Calculated properties

Task: estimate the r2SCAN result for an H atom (neighbours In at 1.89 Å (which has 4 O), In at 1.98 Å (5 O); nearest O at 2.57 and 2.62 Å) at interstitial H (charge -1; as H on metal; nearest metals In at 1.9 Å, In at 2.0 Å, Ga at 3.2 Å, Ga at 3.3 Å and Ga at 3.4 Å) in amorphous InGaZnO4 (remark: such values missed their lab check, which had only other elements; a learned potential made the glass; usually not the lowest form at this charge; includes a lasting rearrangement of the glass).
Answer: NQCC C_Q for ²H 0.060 MHz and EFG asymmetry parameter η 0.17